First-principles data

compound	space group	case	method	result
YCuS2	Pnma	-	SOGGA	calculated band gap 1.64 eV
Gd2ZrO5	Cmcm	(001) surface, 16.3 Å film	HSE06	electron affinity 0.94 eV